First-principles data

[r2SCAN+rVV10] amorphous Al52Si30Y18 oxynitride with 13% N (remark: a learned potential made the glass): harmonic heat capacity (100 K) = 0.218 J/(g K), harmonic heat capacity (150 K) = 0.358 J/(g K), harmonic heat capacity (200 K) = 0.478 J/(g K), harmonic heat capacity (250 K) = 0.576 J/(g K), harmonic heat capacity (300 K) = 0.655 J/(g K), harmonic heat capacity (400 K) = 0.766 J/(g K)
[r2SCAN+rVV10] a-Ge-Se-Si (30 at.% Se and 20 at.% Si, balance Ge) (remark: a learned potential made the glass; this method failed its lab check; its conductivities tend to be low): Allen-Feldman thermal conductivity (100 K) = 0.219 W/(m K), Allen-Feldman thermal conductivity (150 K) = 0.243 W/(m K), Allen-Feldman thermal conductivity (200 K) = 0.253 W/(m K), Allen-Feldman thermal conductivity (250 K) = 0.258 W/(m K), Allen-Feldman thermal conductivity (400 K) = 0.265 W/(m K), Allen-Feldman thermal conductivity (500 K) = 0.266 W/(m K)